Q: What does r²SCAN give for Sr2ZnHfS5 (Cmc21) (remark: signs depend on the cell's orientation)?
A: The piezoelectric stress coefficient e15 is 0.10 C/m², the piezoelectric stress coefficient e24 is -0.06 C/m², the piezoelectric stress coefficient e31 is 0.15 C/m², the piezoelectric stress coefficient e32 is 0.23 C/m² and the piezoelectric stress coefficient e33 is 0.53 C/m².

Task: estimate the r²SCAN result for ZnAl2Se3S (P1) (remark: signs depend on the cell's orientation).
Answer: piezoelectric stress coefficient e21 0.01 C/m², piezoelectric stress coefficient e22 0.01 C/m², piezoelectric stress coefficient e23 0.02 C/m², piezoelectric stress coefficient e24 -0.01 C/m², piezoelectric stress coefficient e25 -0.10 C/m² and piezoelectric stress coefficient e26 0.00 C/m²

Task: estimate the r²SCAN+U and HSE06 result for Mg2MoO4 (P4122) (remark: signs depend on the cell's orientation).
Answer: piezoelectric stress coefficient e14 0.04 C/m²

Task: estimate the r²SCAN+U and HSE06 result for InAlVF6 (P312) (remark: signs depend on the cell's orientation).
Answer: piezoelectric stress coefficient e14 -0.02 C/m² and piezoelectric stress coefficient e22 -0.12 C/m²

Q: What does r²SCAN+rVV10 and r²SCAN give for Sr2MgBiP (Cmc21) (remark: signs depend on the cell's orientation)?
A: The piezoelectric stress coefficient e15 is -0.15 C/m², the piezoelectric stress coefficient e24 is -0.29 C/m², the piezoelectric stress coefficient e31 is 0.02 C/m², the piezoelectric stress coefficient e32 is -0.39 C/m² and the piezoelectric stress coefficient e33 is 0.56 C/m².

Q: What does r²SCAN give for Al8SiO14 (Pmc21) (remark: signs depend on the cell's orientation)?
A: The piezoelectric stress coefficient e15 is -0.17 C/m², the piezoelectric stress coefficient e24 is 0.09 C/m², the piezoelectric stress coefficient e31 is -0.13 C/m², the piezoelectric stress coefficient e32 is 0.00 C/m² and the piezoelectric stress coefficient e33 is -0.01 C/m².

Q: What does r²SCAN+rVV10 and r²SCAN give for AlPS4 (I222) (remark: signs depend on the cell's orientation)?
A: The piezoelectric stress coefficient e14 is 0.00 C/m², the piezoelectric stress coefficient e25 is -0.06 C/m² and the piezoelectric stress coefficient e36 is -0.04 C/m².

Q: What does r²SCAN give for ordered AgTe0.5S1.5 (Cc) (remark: signs depend on the cell's orientation)?
A: The piezoelectric stress coefficient e11 is -0.28 C/m², the piezoelectric stress coefficient e12 is 0.13 C/m², the piezoelectric stress coefficient e13 is -0.12 C/m², the piezoelectric stress coefficient e15 is 0.30 C/m², the piezoelectric stress coefficient e24 is 0.19 C/m² and the piezoelectric stress coefficient e26 is 0.10 C/m².